DFT results

* strontium titanium tin oxide Sr2TiSnO6 in Fm-3m, cubic: DFT (PBE) (remark: doubtful: the cell and its end members may not have kept one structure) enthalpy of mixing ΔH_mix from the Pm-3m end members SrTiO3 and SrSnO3 -2.322 meV/atom